First-principles data

orthorhombic Cd2Ga3P3Se2 [Imm2], spin-unpolarized / r2SCAN+rVV10 / calculated least direct gap: 1.19 eV
tetragonal Ba122 [I4/mmm], (105) slab / GGA-PBEsol / surface energy: 0.95 J/m2
Mg7Mn4AlH24 [P-42m], double counting: fixed, bands: r2scan, kelvin: 600 / r2SCAN+DMFT at 600 K with a fixed double counting / magnetic ions' share of the states at the poorer edge of the gap by DMFT, taken as 0 if there is no gap or a wide band sets it: 0.00 %
hexagonal InBS3 [P61] / PET-MAD, harmonic, on a structure that the potential relaxed and DFT didn't / lowest optical phonon at Γ (negative if imaginary) by a learned potential: 50 cm⁻¹ / highest phonon at Γ without the LO shift by a learned potential: 726 cm⁻¹ / lowest phonon among the waves that double the cell (negative if imaginary) by a learned potential: 29 cm⁻¹ / most imaginary phonon (negative, or 0 if there is none) by a learned potential: 0 cm⁻¹ / top of the phonon spectrum by a learned potential: 744 cm⁻¹ / mean phonon frequency by a learned potential: 307 cm⁻¹
Na2CdTe2 [Ibam] / r2SCAN+rVV10 / net magnetic moment: 0.00 μB/atom
trigonal CuGeC [P3] / r²SCAN / formation energy: 0.07 eV/atom
orthorhombic MoMn2B4 [Immm], (101) slab / r²SCAN / surface energy: 2.15 J/m2
Ag2RhCO2F6 [P-1] / r2SCANh / calculated band gap: 1.40 eV
monoclinic copper(I) telluride [C2/m], spin-unpolarized / r2SCAN+rVV10 / volume: 18.7 Å³/atom
trigonal CoPtGa2Te6 [P-31m] / r2SCAN+rVV10 / volume: 25.1 Å³/atom
tetragonal MgAu [I41/amd] / r²SCAN / density: 10.58 g/cm³ / energy above competing phases: 59 meV/atom / cohesive energy: 3.12 eV/atom / states at Fermi level: 0.19 per eV per atom
monoclinic Bi4Co3IO14 [Cm] / r2SCAN+U / net magnetic moment: 0.09 μB/atom